Formula	Space group	System	Functional	Remark	Result	experiment
AlCd<sub>2</sub>Ca	Cmcm	-	r2SCAN	-	formation energy from the elements -0.29 eV per atom	-
Rb2TeS4	C2/m	-	AFQMC on cohesion (with the RPA's size correction)	-	AFQMC cohesive energy 3.009 eV per atom; relative correlation contribution to the cohesive energy 55 %	-
Fe6Ga	R-3m	-	PBEsol+DMFT at 600 K with a fixed double counting	-	share of the density of states projected onto magnetic ions at the poorer gap edge in dynamical mean-field theory (0 if there is no gap or a wide band sets it) 0.00 %; average long-lived magnetic moment of the Fe atoms from DMFT 1.76 μB	-
ζ-Mn2N	Pbcn	-	r2SCAN	-	net spin moment 0.00 μB per atom	-
CsClO<sub>3</sub>	R3m	(01-15)-oriented surface	r2SCAN	-	surface energy σ 0.17 J m⁻²	-
CaSiN<sub>2</sub>	Cmce	(010)-oriented surface	r2SCAN	-	E<sub>vac</sub> − E<sub>VBM</sub> 2.23 eV	-
ZnIn2GeN4	I-42m	(101) surface	r2SCAN	-	surface energy σ 1.94 J m⁻²	-
PdSO<sub>3</sub>	P2<sub>1</sub>/m	-	vdW-DF3-opt2	-	formation energy from the elements -0.89 eV per atom	-
cubic perovskite FeSrO<sub>3</sub>	Pm-3m	-	r2SCAN	-	α<sub>V</sub>/3 at 300 K (r2SCAN, full QHA) 17.4 ppm/°C; degree of cancellation of the positive thermal expansivity contribution by negative-γ phonon modes at T = 300 K (r2SCAN meta-GGA) 0.00 %	-
wurtzite MgSe	-	reaction: uptake_O2	the RPA on a reaction (on r2SCAN's orbitals)	-	RPA energy released on O<sub>2</sub> uptake 6.55 eV per molecule	-
Ca<sub>2</sub>P<sub>2</sub>O<sub>7</sub>·2H<sub>2</sub>O	P-1	-	r2SCAN+rVV10	-	elastic shear modulus 30 GPa; elastic modulus (E) 75 GPa	-
spinel Cr<sub>2</sub>CuS<sub>4</sub>	-	(310)-oriented surface	r2SCAN	-	surface energy σ 0.90 J m⁻²	-
TaFeTe<sub>3</sub>	P2<sub>1</sub>/m	-	HSE06	-	calculated band gap 0.28 eV	-
NiSeO<sub>4</sub>	Cmcm	(011)-oriented surface	r2SCAN+U	-	surface energy σ 0.63 J m⁻²	-
Ga<sub>4</sub>Fe<sub>3</sub>V<sub>9</sub>	Pm	-	r2SCAN	-	density ρ 7.24 g/cm³; energy relative to competing phases 44 meV per atom; atomisation energy per atom 4.41 eV per atom; N(E<sub>F</sub>) 0.63 per eV per atom	-
double perovskite TaHoEu<sub>2</sub>O<sub>6</sub>	-	-	r2SCAN	4f moments left out	site magnetic moment (max.) 6.68 μB; saturation magnetic polarisation J<sub>s</sub> 0.00 T; E(lowest non-FM order) − E(FM) -2 meV per magnetic atom	-
InCuTeS	Cc	-	HSE06	-	formation energy from the elements -0.51 eV per atom	-
CrOF	Pmn2<sub>1</sub>	-	the RPA on the spins' coupling (on r2SCAN+U's orbitals)	-	RPA energy difference ΔE = E(AFM) − E(FM) -11 meV per magnetic atom	-
GaNd<sub>2</sub>Te	Cmcm	-	r2SCAN	-	formation energy from the elements -1.21 eV per atom	-
Ni<sub>3</sub>Co<sub>2</sub>Th	Cmmm	(221)-oriented surface	r2SCAN	-	workfunction 3.86 eV	-
spinel ZnFe2O4	Fd-3m	-	spin-polarised G₀W₀@HSE06 (with PBEsol+U's spin-orbit coupling added)	-	splitting between majority- and minority-spin CBMs (HSE06-based G0W0, SOC included) 0.00 eV; SOC-corrected G₀W₀ bandgap (HSE06 starting point) 3.71 eV; offset of the lowest unoccupied d level above the conduction band edge from HSE06-based G₀W₀ including spin-orbit coupling 0.00 eV	-
MnGe<sub>2</sub>Se<sub>4</sub>	Pnma	-	r2SCAN+rVV10	-	site magnetic moment (max.) 4.39 μB; saturation magnetic polarisation J<sub>s</sub> 0.00 T; E(lowest non-FM order) − E(FM) -25 meV per magnetic atom	-
Fe<sub>11</sub>Si<sub>5</sub>	Pm-3m	-	r2SCAN	-	formation energy from the elements -0.17 eV per atom	-
Hf<sub>3</sub>Lu<sub>4</sub>O<sub>12</sub>	P-1	-	HSE06 with spin-orbit coupling	-	proportion of Rashba-type spin texture at the CB edge calculated with HSE06 0.00 %; HSE06 VBM valley splitting 0.000 meV; HSE06 lowest direct band gap minus fundamental band gap, both including spin–orbit coupling 0.00 eV	-
Sc<sub>2</sub>MnO<sub>4</sub>	Fd-3m	-	r2SCAN+U	-	site magnetic moment (max.) 4.12 μB; saturation magnetic polarisation J<sub>s</sub> 0.00 T; E(lowest non-FM order) − E(FM) -6 meV per magnetic atom	-
alpha-V<sub>2</sub>Cu<sub>2</sub>O<sub>7</sub>	-	(110)-oriented surface	r2SCAN	-	E<sub>vac</sub> − E<sub>VBM</sub> 7.60 eV	-
Zn<sub>5</sub>Hf<sub>3</sub>	Cmcm	(113)-oriented surface	r2SCAN	-	workfunction 3.98 eV	-
Sr2(CN2)Br2	C2/m	-	diffusion Monte Carlo on cohesion (with LDA's fixed nodes)	-	DMC cohesive energy 5.00 eV per atom	-
Ti<sub>6</sub>LaO<sub>12</sub>	C2/m	-	r2SCAN	the magnetic order is undecided	net spin moment 0.16 μB per atom	-
ludwigite-type Cu<sub>2</sub>FeO<sub>5</sub>B	-	-	r2SCAN+U	-	formation energy from the elements -1.57 eV per atom	-
GaNiV	P6<sub>3</sub>/mmc	-	PBEsol	-	net spin moment 0.00 μB per atom	-
rhombohedral Bi<sub>2</sub>Te<sub>3</sub>	R-3m	-	HSE06	-	calculated smallest direct band-gap energy E<sub>g</sub>,dir 0.86 eV	smallest direct gap 0.18 eV